Computed values

Crystal  Symmetry  Case  Theory  Remark  Result
chlorine substituting for oxygen in amorphous indium gallium zinc oxide (In:Ga:Zn = 1:1:2)  -  site average  HSE06  a learned potential made the glass; not checked against measurements; the sites that gave a value needn't be typical  ΔE_rxn of O vacancy filling (½Cl2 reference, charge 0 → +1, E_F = E_C, negative when favored) -1.69 eV
atomic layer deposition (thermal) of cobalt on Co(0001) from Co(tmeda)Cl2 and then NH3  -  doses: 10 Pa for 2 s then 100 Pa for 10 s, with 5 s purges, tmeda: tetramethylethylenediamine  a mean-field microkinetic model on optB88-vdW//rev-vdW-DF2 (worse than guessing on published processes)  this model missed its lab check; depends on steps whose barriers are unknown; the model has no sink for the precursor's carbon, so any that stays limits growth; no growth of Co; that may be false, as this functional puts deposition too far uphill  net areal density of Co atoms added per cycle at 300 °C 0.00 atoms/nm²; net areal density of Co atoms added per cycle at 400 °C 0.00 atoms/nm²
atomic phosphorus adsorbed on the scandium-terminated (010) surface of ScSi  -  axes c < a < b, 1.7 P atoms/nm², most stable site  rev-vdW-DF2  -  maximum displacement of the host atoms 0.42 Å; host-lattice strain energy 0.67 eV
bare Rh(111)  -  C atom (bonded to 3 H and C; one of 3 alike) of intact adsorbed dicobalt hexacarbonyl tert-butylacetylene, coverage 1.01 per nm²  PBEsol ΔSCF on r²SCAN+rVV10 geometries  its lab check passed, but had no case like this; partly dissociated, with a bond stretched by over 18%; at best metastable, as a reacted form is lower; a charge-transfer final state, so the main line may lie higher  C 1s binding energy (referenced to the Fermi level, calibrated to one measured line) 284.03 eV
Si3Ti5  P6_3/mcm  bromine trapped by the silicon vacancy, Br with 9 Ti and 2 Si neighbors  r²SCAN  -  Br Bader charge -1.16 e; V_Bader(Br) 20.8 Å^3
a Ga vacancy near the interface of SiO2 on the polar faces of Al0.25Ga0.75N  -  3.2 Å into the Al0.25Ga0.75N from interface 1, the metal face, (0001), of Al0.25Ga0.75N against SiO2, at a site bonded to 4 N  HSE06  one site in one model; this method missed its lab check  Fermi contact coupling of 14N at the atom carrying the most spin, charge state -1 17.9 MHz
single layer of NbOI2-type NbOCl2  -  ε_biaxial = -1%, nonpolar geometry using the polar state's lattice vectors  HSE06 on r²SCAN+rVV10 geometries  not checked against measurements  energy difference ΔE (this structure minus the polar one) 26.49 meV per 8-atom cell
monoclinic HfO2  P2_1/c  C substitutional on O adjacent to an Y substitutional on Hf, charge +2, spin 1/2, on the O site with 3 Hf at a mean 2.08 Å, about C1 symmetry, nucleus: O with 4 Hf at 2.12 to 2.28 Å, 2.56 Å from the atom with the most spin  DD-PBE0 on HSE06 geometries  -  ¹⁷O isotropic hyperfine coupling constant -9.09 MHz; electron–nuclear dipolar coupling constant T for ¹⁷O (A∥ = A_iso + 2T) -2.69 MHz; oxygen-17 quadrupole coupling constant (QCC) -1.15 MHz; Voronoi spin population of the atom 0.021 electrons
Al7BN8  Cm  Ce substitutional on Al, ordered alloy, Wyckoff position 4b, coordinated by 4 N at an average distance of 1.90 Å  HSE06  not checked against measurements  0–0 transition energy for hole capture starting from charge state 0 2.68 eV; Franck–Condon shift for hole capture at charge 0 1.16 eV; average vibrational quantum for hole capture by a center of charge 0 70 meV; classical energy barrier for hole capture by multiphonon emission at charge 0 0.50 eV; PL band maximum ħω_max for radiative capture of a VBM hole in charge state 0 1.52 eV; emission bandwidth at 300 K for hole capture by a center of charge 0 0.72 eV
amorphous ternary oxide containing indium and zinc in a mole ratio of 1 to 5  -  Zn atom (bonded to 4 O at 1.97 to 2.06 Å), non-defective cell, melt-quench realization 6  r²SCAN with semicore states  such values missed their lab check; a learned potential made the glass  ⁶⁷Zn C_Q 21.2 MHz
amorphous ternary oxide containing indium and gallium in a mole ratio of 1 to 1  -  In atom (bonded to 6 O at 2.09 to 2.24 Å), non-defective cell, melt-quench realization 5  LAK on r²SCAN geometries  such values missed their lab check, which had only other elements; a learned potential made the glass  C_Q (e²qQ/h) of ¹¹⁵In -164 MHz
formation of SiF3(OP(O)(OH)2) and Si(CH3)3(NH2) from Si(CH3)3(NHSiF3) and H3PO4 in water  -  purely implicit solvation in pure water, undissociated molecules at 1 M  ωB97M-V/C-PCM//B3LYP-D4  checked against only a few measurements  Δ_rG(25 °C) -0.8 kJ mol⁻¹